First-principles data

r2SCAN meta-GGA predicts that monoclinic FeRh2Ir8 (#12) has a ρλ along the worst axis of 14.2 ×10⁻¹⁶ Ω m².